DFT results

hydroxylated α-cristobalite SiO2(101) with 4.9 single silanols per nm², reaction O-H* + HfCp(NMe2)3 → O-Hf(NMe2)3* + CpH (first ligand exchange), surface cell area 1.63 nm² by rev-vdW-DF2//r2SCAN+rVV10 (remark: not checked against measurements) => E_ads before reaction (negative = bound) -0.94 eV, reaction energy from separated reactants to separated products, best site found -0.94 eV
otherwise unpassivated GaN(10-10) surface, reaction AlCl3(g) + NH2* → NH(AlCl2)* + HCl(g) (exchange with a surface group; the two bonds swap partners) at a surface Ga atom, co-adsorbed H on an adjacent N, slab supercell with 1.32 nm² surface area per side by HSE06-D3(BJ)//r2SCAN+rVV10 (remark: not checked against measurements) => E_ads before reaction (negative = bound) -3.32 eV, reaction energy ΔE, separated reactants → separated products -1.57 eV
clean (110) face of SnO2 in the tetragonal rutile structure, etch step CH3Cl(g) → CH3 (on 1 O) + Cl (on 1 Sn) (CH3Cl breaking its C-Cl bond), 1.29 nm² supercell by RPBE//r2SCAN+rVV10 (remark: not checked against measurements; sensitive to the slab's thickness) => adsorption energy E_ads before reaction (negative = exothermic) -0.14 eV, energy of reaction (infinitely separated reactants to product) -1.02 eV
GaF3(01-12) at its fivefold site, ligand transfer F* + Si(CH3)4 → CH3* + SiF(CH3)3, which hands CH3 to a top Ga atom (originally bonded to 5 F), 2.01 nm² cell by rev-vdW-DF2//r2SCAN+rVV10 (remark: not checked against measurements) => E_ads before reaction (negative = bound) -0.89 eV, overall reaction energy, separated reactants to separated products -0.18 eV, energy of the adsorbed products relative to the separated reactants, before desorption -1.43 eV, desorption energy of the gaseous reaction product 1.24 eV